compound & system & functional & remark & net atomic charge of Ti from Bader analysis, defect charge state 0 [e] \\
\hline
cubic ZnS & Ti interstitial defect (Ti_i) & r²SCAN & the guest may have taken a host atom's site & 1.34 \\